Simulation summary

compound; space group; case; theory; remark; result
PtPdTe3S; -; Cu_Pt in a sheet, 1/4 substitution; r²SCAN+rVV10; -; "cell length a 3.903 Å; separation of the outermost nuclei along the surface normal 7.936 Å; average bond length at the dopant site (6 nearest neighbors) 2.682 Å; ΔA_atom/A_atom -0.822 %"
Hf2Zr3Ti5Zn10; #107; -; DFT (r2SCAN); -; "calculated density 7.593 g cm⁻³; average distance from each atom to its closest neighbor 2.762 Å; cell length a 4.543 Å; cell parameter along the c axis 32.30 Å; mean separation ⟨d⟩ between zirconium and its 8 closest neighbors 2.796 Å; mean separation ⟨d⟩ between titanium and its 8 closest neighbors 2.762 Å"
(100) Y2NBi surface; #129; film 6.8 angstroms in thickness; r²SCAN+rVV10; -; E_surf 1.32 J/m²
HfNb2WN4; #187; neutral V_W, vs. pure elements, 32 atoms/cell; DFT (PBEsol); -; E_f -0.79 eV
(110) Sc3Te4 surface; #12; film 11.6 angstroms in thickness; SOGGA; -; electron work function 4.17 eV
MgRh2In; #225; Pt_Rh, 1/16 substitution; DFT (r2SCAN); -; "cell length a 6.303 Å; average bond length at the dopant site (8 nearest neighbors) 2.753 Å; relative variation of the volume per atom 0.286 %"
Mg3NbIr4; #123; -; DFT-LDA; -; electronic DOS in a window of about ±0.4 eV centered on the Fermi energy 0.272 states/eV per atom
ZnHg2Te3; #36; -; DFT (PBEsol); -; volume 32.2 Å³/atom
(110) Cu4As surface; #87; film 12.3 angstroms in thickness; DFT (r2SCAN); -; E_surf 1.40 J/m²
BaAu2SnSeS3; #1; -; PET-OMat-S (machine-learned potential); -; formation energy -0.75 eV atom⁻¹
Sc3CAs; Cmcm; neutral As interstitial, 30-atom cell, from the pure elements; DFT (r2SCAN); -; E_f 1.45 eV
InGa4Al2As7; #160; Sn_Al (site 2 of 2), 1/8 substitution; hybrid DFT (HSE06); doubtful; calculated widest gap in the density of states around EF 0.531 eV